compound; symmetry; system; theory; result
NiBe2; Fd-3m, cubic; -; DFT-PBEsol; volume 8.2 Å³/atom
KLaP2S6; P21/c, monoclinic; (100) facet; r2SCAN+rVV10; surface energy 0.19 J/m2
ZnGa2GeP4; I-42m, tetragonal; temperature: 400; DFT-HSE06; "lattice thermal conductivity in its best direction at 400 K by the Boltzmann equation in HSE06 39.87 W/(m K); mean lattice thermal conductivity with one isotope of each element at 400 K by the Boltzmann equation in HSE06 42.20 W/(m K); share of the heat-carrying phonons' scattering that is by four-phonon collisions at 400 K by the Boltzmann equation in HSE06 13.0 %; free path beyond which half of the heat is carried at 400 K by the Boltzmann equation in HSE06 428.4 nm; lattice thermal conductivity along a at 400 K by the Boltzmann equation in HSE06 39.87 W/(m K); lattice thermal conductivity along b at 400 K by the Boltzmann equation in HSE06 39.87 W/(m K)"
TiTaO3N; P212121; -; DFT-r2SCAN; "shear modulus 128 GPa; Young's modulus 331 GPa"
ordered AlTiTa0.5Nb0.5O6; Cm, monoclinic; -; DFT-r2SCAN; "density 5.49 g/cm³; energy above competing phases 28 meV/atom; cohesive energy 6.79 eV/atom"
LiMg2SbP; Cmcm, orthorhombic; -; DFT (LDA); theoretical band gap 0.00 eV
Rb2Sn4TeBr8; I4/m; -; HSEsol, of the electrons alone, at long wavelengths; "birefringence 0.420; refractive index 2.119"
NiAs-type MgPo; -; -; r2SCAN+rVV10; "shear modulus 20 GPa; Young's modulus 52 GPa"